DFT results

PBEsol on HSE06 geometries predicts that the Sc<sub>Hf</sub>-F<sub>O</sub> associate in ferroelectric orthorhombic hafnium dioxide (charge -1, spin 1/2, on the O site with 3 Hf at a mean 2.10 Å, about C1 symmetry, nucleus: Hf with 7 O at 2.04 to 2.26 Å, 5.93 Å from the atom with the most spin) (remark: hardly checked against measurements for such a metal; this charge is never the stable one; the electron may be partly the host's own; the orbital term is left out, and may be large; the isotropic part lacks core polarization) has an A<sub>iso</sub>(¹⁷⁷Hf) of 15.9 MHz and a ¹⁷⁷Hf anisotropic hyperfine parameter b (A∥ = a + 2b) of 0.42 MHz.